First-principles data

clean AlN(10-10) surface, reaction Al(CH3)3(g) → Al(CH3)2* + CH3* (dissociative adsorption; Al(CH3)2 goes to the N atom and CH3 to the Al atom) at two top atoms that face each other across a trough (bare Al and bare N), A = 1.23 nm² per surface cell
functional: HSE06-D3(BJ)//r²SCAN+rVV10
remark: r2SCAN+rVV10 missed its lab check on barriers; the saddle may be that of another motion
E_a (relative to the adsorbed state): 0.41 eV
E_TS − E(separated reactants): -2.84 eV
reverse barrier height E_b,rev: 0.79 eV